According to rVV10, a neutral vacant In site (Va<sub>In</sub>) (next to 1 In, 2 S and 1 Se) in monoclinic In<sub>3</sub>GaSe<sub>2</sub>S<sub>2</sub> (Cm) (24-atom cell, chemical potentials of the pure elements) has an E<sub>f</sub> of 3.1 eV.
At the r²SCAN level, a neutral vacant As site (Va<sub>As</sub>) (site 6 of 6) in monoclinic Ga<sub>7</sub>As<sub>6</sub>Sb (Cm) (42-atom cell, chemical potentials of the pure elements) shows an E<sub>f</sub> of 3.7 eV.
According to vdW-DF-cx, a neutral vacant Ge site (Va<sub>Ge</sub>) (4-fold site) in tetragonal La<sub>2</sub>Rh<sub>4</sub>AlGe<sub>3</sub> (P-4m2) (30-atom cell, chemical potentials of the pure elements) (remark: doubtful: it includes the strain energy of another functional's geometry) has an E<sub>f</sub> of 1.9 eV.
According to SCAN+rVV10, a neutral vacant Te site (Va<sub>Te</sub>) in rhombohedral RbSbTe<sub>2</sub> (R-3m) (28-atom cell, chemical potentials of the pure elements) (remark: doubtful: it includes the strain energy of another functional's geometry) has an E<sub>f</sub> of 2.1 eV.
At the HSE06 level, a neutral vacant Cd site (Va<sub>Cd</sub>) in tetragonal CdSn<sub>2</sub>Te<sub>3</sub> (I4/mmm) (30-atom cell, chemical potentials of the pure elements) (remark: doubtful: it includes the strain energy of another functional's geometry) shows an E<sub>f</sub> of 0.7 eV.
According to PET-OMAD-S (machine-learned potential), a neutral vacant Si site (Va<sub>Si</sub>) (site 4 of 5) in trigonal GeSi<sub>11</sub> (P31m) (36-atom simulation cell, Ge-rich chemical potentials) has an E<sub>f</sub> of 3.6 eV.
At the r²SCAN level, a neutral Ba vacancy (next to 4 Ba and 8 Sr) in Ba5Sr5Mg2 (C2/m) (36-atom cell, from the pure elements) shows an E<sub>f</sub> of 1.0 eV.
According to AM05, a neutral vacant S site (Va<sub>S</sub>) (6-fold site) in tetragonal La<sub>6</sub>YS<sub>8</sub> (I4/mmm) (30-atom cell, chemical potentials of the pure elements) (remark: doubtful: it includes the strain energy of another functional's geometry) has an E<sub>f</sub> of 5.0 eV.